r2SCAN predicts that Al12Zn4Ca14O35 in No. 196 has an electron band mass of 0.42 m_0.